Computed values

Task: estimate the r2SCAN+rVV10 result for wurtzite GaN with 8.33% Zn and 8.33% Zr on the cation sublattice ((0001) film, -2% biaxial strain, one Ga40Zn4Zr4N48 SQS).
Answer: effective coordination number of N 4.0 and mean bond length of N 1.945 Å

Task: estimate the ωB97M-V//ωB97X-D3(BJ) result for the ligand-exchange pathway from Ta(CH3)3Cl2 + BH3 to TaH(CH3)2Cl2 + BH2CH3 in the gas phase (remark: not checked against measurements).
Answer: reaction enthalpy at 298 K -19.6 kJ/mol, Gibbs energy of reaction at 100 °C and 1 bar -30.6 kJ/mol, Gibbs energy of reaction at 200 °C and 1 bar -33.8 kJ/mol, Gibbs energy of reaction at 300 °C and 1 bar -37.0 kJ/mol and Gibbs energy of reaction at 400 °C and 1 bar -40.2 kJ/mol

Task: estimate the PBEsol result for randomly placed Ru atoms on Al sites in AlRu (Pm-3m) (concentration 6% on the aluminum sublattice, 2.8 per 100 sites overall).
Answer: density 8.29 g/cm³ and volume change from the perfect crystal with as many sites (uncertain by 0.5 points or more) 0.4 %

Task: estimate the r2SCAN with semicore states result for an O atom (bonded to 1 In and 3 Zn at 2.00 to 2.10 Å) in amorphous In-Ga-Zn oxide (In:Ga:Zn = 5:1:6) (defect-free, quenched sample 1) (remark: such values missed their lab check; a learned potential made the glass).
Answer: quadrupole coupling C_Q of ¹⁷O 2.72 MHz

Q: What does B3LYP-D4/C-PCM give for the first transition state in the aqueous cleavage of the B-F bond of [B(OH)3-F]⁻ by OH⁻ (3 further explicit waters, etchant at 1 mol/L, dissociative path; at this point: B-F breaks) (remark: continuum solvation is poor at so high a charge)?
A: The B-F distance (bond to the leaving group) is 1.956 Å and the magnitude of the imaginary frequency is 244 cm-1.

Q: What does r2SCAN give for an O vacancy near the interface between monoclinic HfO2(001) and amorphous SiO2, HfO2 on top (5.9 Å into the monoclinic HfO2 from interface 1, total charge 0, reaction: among the atoms of the O vacancy + H2, a step that breaks Hf-H, Hf-H and Hf-H and forms Hf-H and Hf-H) (remark: one path at one site in one model; a more direct path may be much lower; not checked against measurements)?
A: The forward barrier is 0.25 eV and the reverse barrier is 0.15 eV.

Task: estimate the r2SCAN result for a Zn atom (bonded to 4 O; 2.85 Å from the defect) at an O vacancy holding one H (charge +1; as H on metal; the missing O was bonded to 3 In and 1 Zn; nearest metals Zn at 2.0 Å, In at 2.1 Å, In at 2.2 Å, In at 2.7 Å and Zn at 2.8 Å) in amorphous In-Zn oxide (In:Zn = 1:3) (remark: such values missed their lab check; a learned potential made the glass; the sign means little, as η is near 1).
Answer: quadrupole coupling C_Q of ⁶⁷Zn 17.3 MHz and field-gradient asymmetry η 0.94

Task: estimate the r2SCAN result for an ordered alloy with In on 1 of 4 Ga sites in GaN (P6_3mc) (B4 parent lattice, cell formula Ga3InN4, cell symmetry P3m1, total charge 0, complete (0001) planes of In, [0001] tensile test under uniaxial stress conditions).
Answer: strain energy (at 1% tensile strain) 1.2 meV/atom, strain energy (at 2.5% tensile strain) 7.7 meV/atom, strain energy (at 5% tensile strain) 30.3 meV/atom, strain energy (at 7.5% tensile strain) 66.4 meV/atom, strain energy (at 10% tensile strain) 114.1 meV/atom and strain energy (at 12.5% tensile strain) 170.1 meV/atom

Task: estimate the RPBE result for Mo(110) with 25% of its top-layer atoms replaced by Ga (remark: the added element's arrangement is assumed).
Answer: work function 4.31 eV

Q: What does HSE06 give for a boron dopant on a silicon site (B_Si) in Si2N2O (Cmc2_1) (charge +1, spin 1, about C1 symmetry, nucleus: Si with 1 O at 1.61 Å and 3 N at 1.69 to 1.80 Å, 4.28 Å from the atom with the most spin) (remark: the isotropic part lacks core polarization)?
A: The principal ²⁹Si hyperfine value (smallest in size) is 12.0 MHz, the principal ²⁹Si hyperfine value (middle in size) is 12.2 MHz and the principal ²⁹Si hyperfine value (largest in size) is 12.4 MHz.

Task: estimate the r2SCAN result for F_O in amorphous Ga-Zn oxide (Ga:Zn = 1:5) (charge -1, as a fluoride ion, with two electrons trapped near it, with F bonded to Zn at 1.95 Å, Zn at 1.98 Å) (remark: a learned potential made the glass; the ion has left its site, so it's more like an interstitial near a neutral vacancy).
Answer: highest harmonic wavenumber of the defect's atoms, with the host held 433 cm-1 and Bader charge of that F -0.79 e

Task: estimate the rev-vdW-DF2 result for SiCl3N(C(CH3)(NCH3))(CH3) adsorbed on Co/Si-terminated CoSi(100) (remark: this method missed its lab check on binding energies; a lower, chelated state may have been missed).
Answer: harmonic free energy of adsorption at 10 Pa (200 °C) 0.28 eV, harmonic free energy of adsorption at 10 Pa (300 °C) 0.60 eV and harmonic free energy of adsorption at 10 Pa (400 °C) 0.91 eV

Q: What does RPBE//rev-vdW-DF2 give for Mo3B2 (P4/mbm) (remark: not checked against measurements)?
A: The formation energy is -0.38 eV per atom.

Q: What does HSE06 give for silver in an interstitial position (Ag_i) in low quartz (SiO2) (total magnetic moment 0 μB for q = +1 and 1 μB for q = 0) (remark: one charge is never the lowest (negative U); such energies were too low in their lab check)?
A: The vertical photoionization energy (electron release from charge 0) is 3.99 eV and the vertical emission energy if radiative (hole capture at charge 0) is 3.83 eV.

Task: estimate the B3LYP-D4/C-PCM result for neutral hydrolysis of the Si–C bond of the SiC or SiCO model cluster Si(OH)3-CH2SiH3 in water (model with 4 extra explicit waters, reacting associatively in pure water) (remark: this method missed its lab check).
Answer: Gibbs energy rise at 25 °C (between the two points that set ωB97M-V's barrier) 192.2 kJ/mol

Q: What does B2GP-PLYP-D3(BJ)//ωB97X-D3(BJ) give for the gas-phase dissociative electron attachment e⁻ + Ni(CO)2(CNMe) → Ni(CO)(CNMe)⁻ + CO (CNMe: methyl isocyanide) (remark: not checked against measurements; the double hybrid and the other functionals disagree; spin-contaminated)?
A: The thermochemical threshold energy at 0 K is 1.95 eV.

Q: What does r2SCAN+rVV10 give for a surface Si atom (bonded to 3 Si, and to C of the adsorbate; 0.5 Å below the adsorbate-free surface's top heavy atom) beside intact adsorbed CO on bare Si(100), with buckled dimers (p(2×2)) (coverage 0.85 per nm²)?
A: The shortest bond length Si-Si is 2.39 Å, the longest bond length Si-Si is 2.43 Å and the bond length Si-C (to the adsorbate) is 1.85 Å.

Q: What does transition-state theory on r2SCAN+rVV10 give for the reaction O-[C3H9Si]* + HfCp2Me2 → O-Hf(C5H5)2Me* + [C3H9Si]Me (HfCp2Me2 = bis(cyclopentadienyl)dimethylhafnium) at a full inhibitor layer of (dimethylamino)trimethylsilane (bound by SiMe3(NMe2) + H* → SiC3H9* + C2H7N; 2.5 per nm²), less one molecule per cell, on amorphous HfO2 surface with an OH density of 6.7 nm⁻² (1.19 nm² surface unit cell, gas-phase pressure of 10 Pa) (remark: not checked against measurements; a higher saddle may lie on the way; an unconfirmed saddle; one patch of a glass that a learned potential made; with estimated vibrations)?
A: The log10 of the prefactor of the reaction from the adsorbed state in s⁻¹ (250 °C) is 11.2 and the log10 of the rate constant of the reaction from the adsorbed state in s⁻¹ (250 °C) is -20.2.

Q: What does RPBE//rev-vdW-DF2 give for CH3OH adsorbed on Ru(0001) precovered with 1.9 (Cp) per nm² (1.59 nm² cell) (remark: the same calculation in rev-vdW-DF2 missed its lab check on clean surfaces; the clean surface's cell may differ in width)?
A: The change in adsorption energy from the clean surface (positive if weaker) is 0.36 eV.

Task: estimate the rev-vdW-DF2 result for an ordered monolayer of the aminosilane C10H17NSi (O-H* + R-SiMe2(NMe2) → O-SiMe2R* + HNMe2, R = phenyl) on hydroxylated α-Al2O3(0001), with 15.3 bridging OH per nm² (remark: not checked against measurements; a small difference, which magnifies errors).
Answer: reaction energy per added molecule (on going from 2.04 to 2.56 per nm², negative if favourable) 1.0 eV

Q: What does PBEsol give for O diffusion along the coherent interface of Rh(111) with Ru(0001) (matched at 1:1 surface cells, rotated by 0°, Ru strained by -0.6% and -0.6%) (remark: the same calculation in r2SCAN missed its lab check; an idealized interface)?
A: The migration barrier of the interstitial O (along [-101]) is 1.50 eV and the migration barrier of the interstitial O (along [1-21]) is 1.50 eV.

Q: What does LAK + Boltzmann transport with a constant relaxation time give for In2CuCa (Cmcm) (r2SCAN-relaxed structure, a < c < b) (remark: the same calculation in r2SCAN missed its lab check on Hall coefficients for a constant mean free path)?
A: The ordinary weak-field Hall coefficient at 295 K (negative if electron-like) (field along a) is -1.95 ×10⁻¹⁰ m³/C, the ordinary weak-field Hall coefficient at 295 K (negative if electron-like) (field along b) is 5.30 ×10⁻¹⁰ m³/C, the ordinary weak-field Hall coefficient at 295 K (negative if electron-like) (field along c) is 4.27 ×10⁻¹⁰ m³/C and the ordinary weak-field Hall coefficient at 295 K (negative if electron-like) (averaged over directions) is 2.54 ×10⁻¹⁰ m³/C.

Q: What does LAK + Boltzmann transport give for fcc Cu(110) with one adsorbed S atom per cell (108 Å² surface cell) (remark: the same calculation in r2SCAN missed its lab check)?
A: The diffuseness 1 - p of electron scattering (share of drift momentum lost, 0 if specular) is 0.414, the added resistivity times thickness per surface of a thick film (averaged over current directions) is 5.46 μΩ cm nm, the added resistivity times thickness per surface of a thick film (current along [1-10]) is 4.68 μΩ cm nm, the added resistivity times thickness per surface of a thick film (current along [001]) is 6.25 μΩ cm nm, the diffuse-scattering cross-section per defect is 33.0 Å² and the rise in resistivity times thickness over the clean surface's, scaled to one defect per nm² is 4.35 μΩ cm nm.

Task: estimate the HSE06 ΔSCF on r2SCAN+rVV10 geometries result for a C atom (bonded to O and Co; one of 2 alike) of gaseous dicarbonyl(cyclopentadienyl)cobalt (CoCp(CO)2) (single molecule in vacuum).
Answer: core-level C 1s binding energy (from the vacuum level, calibrated to one measured line) 293.22 eV and core-level C 1s binding-energy shift (relative to C bonded to 4 H in gaseous CH4) 2.38 eV

Task: estimate the rev-vdW-DF2 result for an adatom of S on free-standing monolayer WS2 (2H) under 2% biaxial compression (remark: such values missed their lab check).
Answer: transition level above valence band (0/-1) 2.11 eV, transition level below conduction band (0/-1) -0.24 eV and transition level relative to the vacuum level (0/-1) -3.73 eV

Task: estimate the r2SCAN result for polar orthorhombic (Pca21) ZrO2 with Ba on 3.12% of the cation sites and compensating vacancies on 1.56% of the O sites (clamped to the polar phase's (001) plane at -3% biaxial strain, in its own lowest orientation, one quasi-random Zr31BaO63 cell) (remark: not checked against measurements).
Answer: energy relative to the polar Pca21 film -57.2 meV per formula unit

Task: estimate the r2SCAN+rVV10 result for one NO molecule in low-k organosilicate glass (SiCOH) with a 2:3 CH3:Si ratio (Si27C18O45H54 supercell) (guest at the saddle point, in the migration bottleneck of one glass model, centred 1.71 Å from the nearest atom before gas insertion, tightest contact O to H 2.52 Å) (remark: the glass is a bond-switching model; the search can miss sites where the gas takes an electron or reacts; what the saddle joins is unconfirmed; the top is approximate, as no saddle converged).
Answer: Bader charge of the molecule -0.01 e, share of the free molecule's spin that stays on it 0.97, bond length in the molecule 1.165 Å, largest displacement of an atom of the glass 1.23 Å and strain energy of the glass 0.20 eV

Q: What does r2SCAN+rVV10 give for a polar o-phase (Pca21) Hf0.5Zr0.5O2 (111) film with 3 layers of metal ions and vacuum on both sides (polar axis along c, alternating Hf and Zr planes, 4 H2O adsorbed per 45 Å² surface cell on each side) (remark: not checked against measurements; some molecules are loosely bound and turn easily; sensitive to the arrangement of H)?
A: The vacuum level at the polarization's positive face minus that at its negative face is -2.38 eV and the change in ionisation energy from the bare film (from the bulk band edge, mean of both faces) is -0.66 eV.

Q: What does r2SCAN molecular dynamics give for the recoil ejection of GeCl from the surface of Si0.5Ge0.5(100)-(2×1), with one Cl on each dimer atom (kick along the outward normal to the group GeCl as a whole, which has 1 Ge-Ge and 2 Ge-Si bonds to the surface and whose Ge lies 2.07 Å below the highest atom, 1.22 nm² cell at 0 K, one trajectory after a recoil of 7.664 eV)?
A: The magnetic moment within the GeCl's atomic spheres (at 15.04 fs) is 0.00 μB, the magnetic moment within the GeCl's atomic spheres (at 30.61 fs) is 0.00 μB, the magnetic moment within the GeCl's atomic spheres (at 48.22 fs) is 0.23 μB, the magnetic moment within the GeCl's atomic spheres (at 72.8 fs) is 0.13 μB, the magnetic moment within the GeCl's atomic spheres (at 96.65 fs) is 0.04 μB and the magnetic moment within the GeCl's atomic spheres (at 124.47 fs) is 0.00 μB.

Q: What does r2SCAN+rVV10 give for polar orthorhombic (Pca21) HfO2 with La on 6.25% of the cation sites and F on 3.12% of the anion sites (σ = 0, Hf30La2O62F2 SQS (one configuration), homogeneous P reversal through Pbcm, O anions traversing the metal planes)?
A: The volume per cation site (at the transition state) is 33.32 Å³ and the computed band gap (at the transition state) is 4.66 eV.

Task: estimate the r2SCAN result for an O atom (bonded to 2 In, 1 Ga and 1 Zn at 1.91 to 2.31 Å) in low-density amorphous InGaZnO4 (5.53 g/cm³) (non-defective cell, melt-quench realization 5) (remark: such values missed their lab check; a learned potential made the glass).
Answer: quadrupole coupling C_Q of ¹⁷O 1.83 MHz and field-gradient asymmetry η 0.74

Q: What does ωB97M-V//r2SCAN+rVV10 give for MoCl5 on β-Si3N4(0001) with surface coverages of 6.0 OH/nm² and 6.0 NH/nm² (molecular adsorption, coverage 0.67 nm⁻²) (remark: not checked against measurements; the surface is metastable, as it has a lower form; a bond of the surface opens)?
A: The adsorption energy (negative if bound) is -1.57 eV.